| Compound | System | Theory | Minimum C(molecule)–Ru(surface) distance [Å] | Maximum C-C bond elongation in the molecule upon adsorption [%] | Adsorbate net charge from Bader analysis [e] |
|---|---|---|---|---|---|
| bare ruthenium(0001) | C6H6 adsorbed, surface cell area 1.01 nm² | r2SCAN+rVV10 | 2.14 | 4 | -0.39 |